Computed values

Q: What does r²SCAN give for Mg₂CuAuBi₂ [Pm, monoclinic]?
A: The resistivity times mean free path along worst axis is 48.9 ×10⁻¹⁶ Ω m².

Q: What does HSE give for Cs₂PbCrCl₆ [I4/m, tetragonal]?
A: The theoretical least direct gap is 2.62 eV and the theoretical band gap with spin-orbit coupling is 2.50 eV.

Task: estimate the r²SCAN result for NaGd2CuS4 [Cmcm].
Answer: quadrupole coupling size (Gd) 55.8 MHz, highest NQR line (Gd) 28.2 MHz, field gradient Vzz (Cu) 2.12 ×10²¹ V/m², field gradient's asymmetry (Cu) 0.70, quadrupole coupling size (Cu) 11.3 MHz and highest NQR line (Cu) 6.09 MHz

Q: What does r²SCAN give for Ba2MgAu4Sn3 [P-4m2]?
A: The colour CIELAB (L*) is 80, the colour CIELAB (a*) is -3, the colour CIELAB (b*) is 6 and the colour CIELAB (C*) is 6.

Task: estimate the r²SCAN+rVV10 result for wurtzite cadmium(II) telluride.
Answer: shear modulus 13.1 GPa, Young's modulus 35.6 GPa, Poisson ratio 0.36, density 5.75 g/cm³, hydrostatic bulk modulus 42.3 GPa and universal anisotropy index 0.28
In experiments on it, the density is 5.9 g/cm³ (wurtzite, 300 K). In experiments on CdTe (F-43m), the shear modulus is 14.2 GPa and the Poisson's ratio is 0.4. In experiments on CdTe (zincblende, F-43m), the Young's modulus is 37 GPa and the bulk modulus is 44.5 GPa.

Task: estimate the r²SCAN result for RbInAs₂O₇ [P1̄, triclinic].
Answer: electrons per atom (filled shells, As 4s) 0.5, band centre from the valence band top (filled shells, As 4s) -8.21 eV, electrons per atom (filled shells, As 4p) 1.2, band centre from the valence band top (filled shells, As 4p) -4.29 eV, electrons per atom (filled shells, O 2p) 5.0 and band centre from the valence band top (filled shells, O 2p) -1.94 eV

Q: What does r²SCAN+rVV10 give for CuScTe₂ [R3m, rhombohedral]?
A: The distance to the next valence band is 0.00 eV.

Task: estimate the r²SCAN result for LaNi2GeAs [P4/nmm].
Answer: mean Bader basin volume (La) 20.2 Å³, mean Bader basin volume (Ni) 13.7 Å³, mean Bader basin volume (Ge) 17.1 Å³ and mean Bader basin volume (As) 19.8 Å³